Formula & Symmetry & Case & Functional & Remark & Result \\
\hline
GaAs & F-43m & interstitial Ni at the Ga core of the perfect 60° dislocation, Burgers vector 1/2⟨110⟩, line along ⟨110⟩, glide plane (111), core structure: glide set, with a 5/7 ring and a single period, one defect per 16.0 Å of line & r²SCAN & - & d_min(Ni–X) in bulk, X = any neighboring atom, charge state 0 2.39 Å; Löwdin charge of Ni in the bulk, charge state 0 0.48 e; relaxation volume in the bulk, charge state 0 7.4 Å3 \\
Ni interstitial in a-Y2O3 & - & total cell charge 0, mean over cells of the lowest-energy site & r²SCAN & this method missed its lab check; a learned potential made the glass & NN distance around Ni 1.85 Å \\